[HISS] defect complex of an oxygen vacancy and an added sulfur atom near the a-SiO2/a-InGaZnO4 heterointerface, 0.3 Å into the a-SiO2 from interface 1 (remark: one site in one model; a metastable level in HSE06; includes a wider rearrangement of the stack; its depth differs with its charge; the same calculation in HSE06 missed its lab check): ε(+3/+2) − E_VBM, a-InGaZnO4 = 0.46 eV, ε(+2/+1) − E_VBM, a-InGaZnO4 = 3.04 eV
[DFT-HSE06] defect complex of an aluminum vacancy and an added hydrogen atom near the a-Al2O3/a-InGaZnO4 heterointerface, 1.8 Å into the a-Al2O3 from interface 1 (remark: one site in one model; a metastable level; the glass itself may hold the carrier; this method missed its lab check): ε(-1/-2) − E_VBM, a-InGaZnO4 = 0.99 eV
[DFT-r2SCAN] interstitial O near the a-HfO2/a-InGaZnO4 interface, 6.1 Å into the amorphous InGaZnO4 from interface 1, bonded to 1 In + 1 O + 1 Zn at charge 0, bonded to 3 Ga + 1 In at charge -2 (remark: one site in one model; the glass itself may hold the carrier; the same calculation in HSE06 missed its lab check): ε(0/-2) − E_VBM, a-InGaZnO4 = 0.89 eV